First-principles data

With DFT (r2SCAN), we obtain for cubic barium dichloride (Fm3̄m, cubic) a Hill shear modulus of 12.69 GPa, a Young's modulus (Voigt–Reuss–Hill average) of 33.71 GPa, an elastic stiffness constant C11 of 55.68 GPa, an elastic stiffness constant C12 of 21.27 GPa and an elastic stiffness constant C44 of 10.33 GPa.
Calculations on FeRuTi₂ (P4/mmm, tetragonal) with DFT (r2SCAN) (remark: doubtful: it includes the strain energy of another functional's geometry) yield a formation energy per atom of -0.52 eV per atom.
Calculations on AlAs₃GaIn (Imm2, orthorhombic) with DFT (r2SCAN) yield a computed VBM–CBM gap of 0.97 eV.
With CHGNet 0.3.0 (machine-learned potential), we obtain for Li₂NbO₆Ta (R3̄, rhombohedral) (under 3 GPa) a volume of 10.8 Å3/atom.
Calculations on a freestanding sheet of MoNb₂S₈W with DFT-LDA (remark: doubtful: the gap is so narrow that the bands may be crossed or inverted) yield a computed VBM–CBM gap of 0.03 eV.
Calculations on BaO₆PbSrZr (Pmmm, orthorhombic) (lattice fixed to that of BaSrZrTiO₆) with HSE03 yield a computed minimum vertical band gap of 4.487 eV.
Calculations on CoPdSi₂ (P2₁, monoclinic) with DFT (PBEsol) yield a shortest Co–neighbor distance in the first coordination shell of 2.344 Å and a d_max from Co to its first coordination shell of 2.873 Å.
With DFT (PBEsol), we obtain for BInN₆Sc₄ (P3m1, trigonal) a computed VBM–CBM gap of 0.99 eV.
With MACE-MPA-0+D3(BJ) (machine-learned potential), we obtain for Zn2AsI (P3m1) a formation energy per atom of -0.30 eV per atom.
With SevenNet-l3i5 (machine-learned potential), we obtain for lutetium orthotantalate (LuTaO₄) (Pnc2, orthorhombic) a frequency of the lowest Γ-point optical mode (negative values denote imaginary frequencies) of 94.44 1/cm.
With DFT (r2SCAN), we obtain for MgO₅Zn₄ (P3m1, trigonal) (+3% uniaxial deformation along [11̄00]) a hole conductivity effective mass (directional harmonic mean) of 0.869 m₀.
Calculations on Sr3GeSe4 (Pm-3m) with DFT (PBEsol) yield an incompressibility of 48 GPa.